DFT results

Task: estimate the r²SCAN result for WNbRu4Co2 [Pmm2].
Answer: density 12.31 g/cm^3, average distance from each atom to its closest neighbor 2.642 Å, lattice parameter a 3.785 Å, b 3.798 Å, cell length c 7.493 Å and W-site bond length averaged over the 12 nearest neighbours 2.674 Å

Q: What does r²SCAN give for monoclinic HfMgSi2O7 [C2]?
A: The cell volume per atom is 11 Å3/atom.

Task: estimate the PBEsol result for tetragonal In3VTi4 [I4/mmm] (under uniaxial strain of +3% in the [100] direction, other dimensions fixed).
Answer: theoretical band-gap energy 0.0 eV

Task: estimate the HSE06 result for tetragonal SnNa2BrI3 [I4mm] (at p = 6 GPa).
Answer: cell volume per atom 34 Å3/atom

Task: estimate the PBEsol result for Pd [Fm-3m] (+1.5% biaxial strain in the (111) plane).
Answer: near-Fermi-level density of states (DOS, window half-width ≈ 0.2 eV) 2.216 states/eV per atom, average Fermi velocity 2.961 10⁵ m/s, elastic strain energy 5.333 meV atom⁻¹ and ⟨σ∥⟩ (tension positive) 3.966 GPa

Task: estimate the HSE12 result for trigonal Zn2HgPbTe4 [P3m1].
Answer: theoretical smallest valence-to-conduction band gap at the same k-point 1.837 eV, hole effective mass (harmonic mean over directions) 0.488 m_0 and median of the optical transition energies 4.534 eV

Q: What does PBEsol give for MgWMn2B4 [Pmmm]?
A: The B0 is 200 GPa.

Q: What does EAM (force field) give for tetragonal CuAu4 [I4/mmm] (remark: without LO-TO splitting)?
A: The top zone-centre optical mode is 178 cm-1.

Q: What does rVV10 give for triclinic NiCO5 [P1] (spin spiral, turn angle 90°)?
A: The average distance from each atom to its closest neighbor is 1.373 Å.

Task: estimate the r²SCAN result for tetragonal Ta4O5 [I4/m].
Answer: cell volume per atom 11 Å3/atom

Measurements on CdGa2O4 (cubic) find a formation enthalpy of -2.0071 eV/atom (298 K).
Q: What does RPA@r²SCAN give for CdGa2O4 [P-42m]?
A: The formation energy from the elements is -1.8 eV atom⁻¹.

Q: What does PBEsol give for trigonal Nb2SrBa3O9 [P-3m1] (applied [0001]–[11-20] shear of +2.25%) (remark: doubtful: the result may have an error that comes from the set-up or the analysis)?
A: The CBM effective mass is 0.78 m_0.